Calculated properties

compound, space group, case, method, remark, energy of formation [eV]
tetragonal SrZn₂Ge₂, I4/mmm, "neutral germanium vacancy, μ_Ge at the Ge-rich limit", r2SCAN, -, 1.1
L12 FeNi₃, -, "neutral iron vacancy, μ_Fe at the Fe-rich limit", r2SCAN, -, 1.8
orthorhombic LaTaO₄, -, "neutral oxygen vacancy, Wyckoff position 4a at (0, 0.09, 0.58), O-rich limit", r2SCAN, -, 6.5
cementite-type Cr₃C, -, "neutral chromium vacancy, 8d site (0.18, 0.06, 0.66), Cr-rich conditions", r2SCAN, -, 1.7
BaLu2O4, Pnma, "neutral Ba vacancy, Ba-rich", r2SCAN, -, 7.3
Y2O2(CN2), P-3m1, "neutral Y vacancy, Y-rich", r2SCAN, -, 13.6
monoclinic BaRh₂Si₂, P2₁/c, "neutral barium vacancy, μ_Ba at the Ba-rich limit", r2SCAN, -, 3.5
monoclinic In₂Ti₂O₇, C2/m, "neutral titanium vacancy, μ_Ti at the Ti-rich limit", r2SCAN, -, 13.8
Tl10Hg3Cl16, I4/m, "neutral Tl vacancy, site 16i at 0.13 0.34 0.41, Tl-rich", r²SCAN+rVV10, -, 2.8
monoclinic Sr(SCN)₂, C2/c, "neutral carbon vacancy, μ_C at the C-rich limit", r2SCAN, -, 1.9
rhombohedral Ti₅CN₄, R3̄m, "neutral carbon vacancy, μ_C at the C-rich limit", r2SCAN, -, 1.1
parkerite-type Rh₃Bi₂Se₂, -, "neutral bismuth vacancy, under Bi-rich conditions, 4i site with fractional coordinates 0.48, 0, 0.21", r2SCAN, -, 1.6
tetragonal Y₁₁Sn₁₀, I4/mmm, "neutral yttrium vacancy, Wyckoff 16n, x = 0, y = 0.33, z = 0.4, yttrium-rich growth", r2SCAN, -, 2.3
orthorhombic YCr₆Ge₆, Amm2, "neutral yttrium vacancy, μ_Y at the Y-rich limit", r2SCAN, -, 3.1
tetragonal RhIn₃, P4₂/mnm, "neutral indium vacancy, 4c site (0, 0.5, 0), under In-rich conditions", r2SCAN, -, 0.8
hexagonal Ba₂Zn₂As₂O, P6₃/mmc, "neutral zinc vacancy, μ_Zn at the Zn-rich limit", r2SCAN, -, 2.1
monoclinic La₅Ir₂, C2/c, "neutral lanthanum vacancy, at (0.22, 0.06, 0.33), Wyckoff 8f, μ_La at the La-rich limit", r2SCAN, -, 1.8
monoclinic TaVO₄, P2/c, "neutral vanadium vacancy, μ_V at the V-rich limit", r²SCAN+U, -, 5.7
tetragonal Hf₃Ge, P4₂/n, "neutral germanium vacancy, μ_Ge at the Ge-rich limit", r2SCAN, -, 4.1
orthorhombic Cu₃Si, Pmmn, "neutral copper vacancy, Wyckoff position 2a at (0.25, 0.25, 0.15), Cu-rich limit", r2SCAN, -, 0.6
rhombohedral Li₈TaNb₇O₂₄, R3, "neutral lithium vacancy, Wyckoff position 9b (0.17, 0.83, 0.33), in the Li-rich limit", r2SCAN, -, 5.5
hexagonal TiCr₂AlC₂, P6₃/mmc, "neutral chromium vacancy, μ_Cr at the Cr-rich limit", r2SCAN, -, 3.5
orthorhombic Ba₃WN₄, Pbca, "neutral nitrogen vacancy, 8c site (0.07, 0.02, 0.35), under N-rich conditions", r2SCAN, -, 3.1
scheelite-type BaWO₄, -, "neutral oxygen vacancy, μ_O at the O-rich limit", r2SCAN, -, 5.5
α″-Fe₈N, -, "neutral nitrogen vacancy, μ_N at the N-rich limit", r2SCAN, -, 1.0
PdGa, P213, "neutral Ga vacancy, Ga-rich", r2SCAN, -, 1.9
Cr2SiO4, Fddd, "neutral Si vacancy, Si-rich", r²SCAN+U, -, 6.3
rhombohedral Y₈SiTe₃Se₃, R3̄m, "neutral silicon vacancy, μ_Si at the Si-rich limit", r²SCAN+rVV10, -, 3.7
D019 ZrNi3, P63/mmc, "neutral Zr vacancy, Zr-rich", r2SCAN, ends as Ni on Zr's site beside a vacancy of Ni, 4.6
NiAs-type IrSn, P63/mmc, "neutral Ir vacancy, Ir-rich", r2SCAN, -, 0.6
rhombohedral YZnPO, R3̄m, "neutral zinc vacancy, μ_Zn at the Zn-rich limit", r2SCAN, -, 1.7
EuHg3, P63/mmc, "neutral Eu vacancy, Eu-rich", r2SCAN, -, 2.1